r²SCAN+rVV10 predicts that Hf₃MgS₆ in R-3, rhombohedral has a bulk modulus of 65 GPa.